First-principles data

compound & symmetry & case & functional & result \\
\hline
ordered Hg$_{0.2}$Cd$_{0.8}$Te & R3m & (11$\bar{2}$0) surface plane, HgCd$_{4}$Te$_{5}$ termination above HgCd$_{4}$Te$_{5}$, from the bulk band edges & HSE06 hybrid DFT & ionization energy 5.57 eV \\
ZnLa$_{2}$BaO$_{5}$ & I4/mcm & lithium at the zinc position & r2SCAN with HSE06 band edges & emission width at 300 K (electron capture at charge 0) 0.68 eV \\